Simulation summary

| compound | system | functional | remark | C Bader charge (core-hole state, incl. hole charge) [e] | number of electrons gained by the adsorbate on core-hole formation from Bader analysis, which overestimates the charge transfer |
|---|---|---|---|---|---|
| Cu(111) (clean surface) | C atom (bonded to 3 H and C; one of 4 alike) of intact adsorbed SiH2(NEt2)2, at a coverage of 0.67/nm² | r²SCAN on r²SCAN+rVV10 geometries | the hole is probably overscreened in this small cell; a charge-transfer final state, so the main line may lie higher | -1.08 | 0.41 |